First-principles data

| Compound | System | Theory | Average Bader charge per Nb atom [e] | Average Bader charge per Hf atom [e] | Average Bader charge per Zr atom [e] | Average Bader charge per Ba atom [e] | Average Bader charge per O atom [e] |
|---|---|---|---|---|---|---|---|
| polar orthorhombic (Pca21) Hf₀.₅Zr₀.₅O₂ with Ba on 6.25% of the cation sites and Nb on 12.5% of the cation sites | stress-free, one quasi-random Hf13Zr13Nb4Ba2O64 cell | r2SCAN+rVV10 | 2.87 | 2.72 | 2.68 | 1.53 | -1.32 |